Computed values

crystal, space group, case, theory, antiferromagnetic ordering temperature T_N by total-energy mapping [K]
orthorhombic MoYO3, Pnma, transition: Néel, "r2SCAN+U fit to orders, Monte Carlo", 162